Computed values

Substitutional Ru in Ir [Fm-3m, #225] (supercell size: 108 sites) was studied in DFT-r2SCAN, where its μ(Ru) equals 0.00 μ_B.